Simulation summary

With r2SCAN+U+rVV10, we obtain for MnHg2TlCl8 in P-1 a theoretical VBM–CBM gap of 1.23 eV.
Calculations on Zn6Pd5Rh in Cmmm with r²SCAN yield a PDOS(E_F) of rhodium 4d orbitals per eV per atom of Rh of 0.38, a PDOS(E_F) of palladium 4d orbitals per eV per atom of Pd of 0.16 and a PDOS(E_F) of zinc 3d orbitals per eV per atom of Zn of 0.007.